[r²SCAN+U] Sr₂Cu(PO₄)₂ (C2/m, monoclinic): theoretical Eg^dir = 2.55 eV
[r²SCANh] BiScO3 (C2/c): theoretical Eg^dir = 4.11 eV, theoretical band gap with SOC = 3.67 eV, volumetric mass density = 7.31 g/cm^3, decomposition energy ΔEd (compound minus competing phases) = 27 meV per atom
[HSE] P4Se5 (P21): theoretical Eg^dir = 2.33 eV
[HSE] AsTeSe₂ (P1, triclinic): theoretical Eg^dir = 2.73 eV, volumetric mass density = 3.40 g/cm^3, decomposition energy ΔEd (compound minus competing phases) = 9 meV per atom